Calculated properties

r2SCAN meta-GGA predicts that D019 GeMn3 (absolute temperature 300 K) has a median free path (heat carriers) of 9.5 nm, a median speed (heat carriers) of 2.2 km/s and a median lifetime (heat carriers) of 4.5 ps. r2SCAN meta-GGA predicts that Cu2HgSiTeS3 (Cm) (at 300 K) has a median free path (heat carriers) of 10 nm, a median speed (heat carriers) of 1.6 km/s and a median lifetime (heat carriers) of 8.0 ps. r2SCAN+rVV10 gives Ba4CaSe5 (R-3m) (at 600 K) a median free path (heat carriers) of 11 nm, a median speed (heat carriers) of 1.7 km/s and a median lifetime (heat carriers) of 6.4 ps. r2SCAN meta-GGA predicts that 15R-silicon carbide (absolute temperature 300 K) has a median free path (heat carriers) of 670 nm, a median speed (heat carriers) of 7.1 km/s and a median lifetime (heat carriers) of 84 ps. r2SCAN meta-GGA gives BeSnN2 (I-42d) (at 300 K) a median free path (heat carriers) of 120 nm, a median speed (heat carriers) of 3.4 km/s and a median lifetime (heat carriers) of 30 ps. r2SCAN+U predicts that HfMnO6Sn (P42nm) (absolute temperature 300 K) has a median free path (heat carriers) of 76 nm, a median speed (heat carriers) of 3.2 km/s and a median lifetime (heat carriers) of 24 ps. r2SCAN meta-GGA predicts that sodium yttrium orthosilicate (Pnma) (absolute temperature 600 K) has a median free path (heat carriers) of 12 nm, a median speed (heat carriers) of 3.4 km/s and a median lifetime (heat carriers) of 3.4 ps. r2SCAN+rVV10 gives Mn3Rb2S4 (Ibam) (absolute temperature 300 K) a median free path (heat carriers) of 17 nm, a median speed (heat carriers) of 2.0 km/s and a median lifetime (heat carriers) of 8.1 ps. r2SCAN+rVV10 gives RhS8Sb3 (R-3m) (absolute temperature 300 K) a median free path (heat carriers) of 46 nm, a median speed (heat carriers) of 2.5 km/s and a median lifetime (heat carriers) of 14 ps. r2SCAN+rVV10 predicts that CuGaGeTe4 (I-4) (absolute temperature 600 K) has a median free path (heat carriers) of 34 nm, a median speed (heat carriers) of 1.7 km/s and a median lifetime (heat carriers) of 18 ps. r2SCAN meta-GGA predicts that HfPd4Sb4Zr2 (I-42m) (absolute temperature 600 K) has a median free path (heat carriers) of 43 nm, a median speed (heat carriers) of 2.2 km/s and a median lifetime (heat carriers) of 16 ps. r2SCAN+rVV10 predicts that GeIn2S (I-42d) (absolute temperature 600 K) has a median free path (heat carriers) of 48 nm, a median speed (heat carriers) of 2.0 km/s and a median lifetime (heat carriers) of 26 ps. r2SCAN+U predicts that CuNi2O8P2 (P21/c) (absolute temperature 600 K) has a median free path (heat carriers) of 24 nm, a median speed (heat carriers) of 3.1 km/s and a median lifetime (heat carriers) of 7.1 ps. r2SCAN+U gives Ca4Mn2O7 (Cmce) (absolute temperature 300 K) a median free path (heat carriers) of 24 nm, a median speed (heat carriers) of 4.1 km/s and a median lifetime (heat carriers) of 5.4 ps. r2SCAN+rVV10 gives SSr3Te2 (P-3m1) (absolute temperature 300 K) a median free path (heat carriers) of 23 nm, a median speed (heat carriers) of 1.8 km/s and a median lifetime (heat carriers) of 12 ps. r2SCAN+rVV10 predicts that BaUTe4 (C2/m) (at 600 K) has a median free path (heat carriers) of 6.5 nm, a median speed (heat carriers) of 1.5 km/s and a median lifetime (heat carriers) of 4.3 ps.